InAlSe$_{3}$ (space group P6$_{1}$) by r²SCAN+rVV10 -> heat of formation -0.85 eV atom⁻¹
La2Cu2Tl (space group Cmmm) by DFT (PBEsol) -> heat of formation -0.28 eV atom⁻¹
Li$_{2}$HfWO$_{6}$ (space group R3) by r2SCAN meta-GGA -> heat of formation -2.79 eV atom⁻¹
Pr$_{2}$Ni$_{3}$Si$_{5}$ (space group Ibam) by r2SCAN meta-GGA -> heat of formation -0.76 eV atom⁻¹
wurtzite gallium(III) phosphide by r²SCAN+rVV10 -> heat of formation -0.51 eV atom⁻¹; vs experimental value: GaP (cubic, F-43m): formation enthalpy = -102.5 kJ/mol, or -0.5312 eV/atom (298 K)
MnFeGa (space group Pnma) by r2SCAN meta-GGA -> heat of formation -0.16 eV atom⁻¹
SnV2O6 (space group P42/mnm) by r2SCAN meta-GGA -> heat of formation -2.35 eV atom⁻¹
FeCo$_{4}$Al$_{5}$ (space group P4/mmm) by r2SCAN meta-GGA -> heat of formation -0.47 eV atom⁻¹